When Al2SnTe (I-42d) is calculated with the study of doping limits (r²SCAN+rVV10, against HSE06's band edges), the n-type doping limit below the conduction-band bottom is 0.41 eV and the p-type doping limit above the valence-band top is 0.27 eV.

We ran the study of a defect (r²SCAN+rVV10, against HSE06's band edges) on the point defect Ni_{Sb} in SbAsS3 (Pnma) and found that its defect's formation energy in mid-gap, under the growth that favours it is 0.80 eV.